## CaF2 in Fm-3m, Ti on Ca's site
HSE06 results
nearest-neighbor Ti-F distance (charge state -2): 2.31 Å
off-centre displacement of the Ti atom at charge -2: 0.27 Å